First-principles data

[r2SCAN+U] Gd3CuO6 [#2]: lowest optical phonon frequency at Γ = 73 cm⁻¹
[r2SCAN+rVV10] strontium metaborate [#193]: lowest optical phonon frequency at Γ = -71 cm⁻¹, highest zone-centre phonon wavenumber with the longitudinal-optical (LO) correction = 1604 cm⁻¹
[r2SCAN+U] Gd2CuTiO6 [P21/c]: lowest optical phonon frequency at Γ = 77 cm⁻¹
[r2SCAN+rVV10] Cs2MgTe2 [#36]: lowest optical phonon frequency at Γ = 34 cm⁻¹, highest zone-centre phonon wavenumber with the longitudinal-optical (LO) correction = 234 cm⁻¹, average frequency ω_avg of the polar lattice vibrations = 91 cm⁻¹
[r2SCAN] Be11Si7O22N2 [#1]: lowest optical phonon frequency at Γ = 163 cm⁻¹, ω_max(Γ) without LO-TO splitting = 1157 cm⁻¹
[r2SCAN] In3SnO6 [#148]: lowest optical phonon frequency at Γ = 89 cm⁻¹, ω_max(Γ) without LO-TO splitting = 582 cm⁻¹
[r2SCAN+U] CoSnTa2O8 [#15]: lowest optical phonon frequency at Γ = 78 cm⁻¹
[r2SCAN+rVV10] Rb3AgAu3 [#63]: lowest optical phonon frequency at Γ = 22 cm⁻¹, ω_max(Γ) without LO-TO splitting = 152 cm⁻¹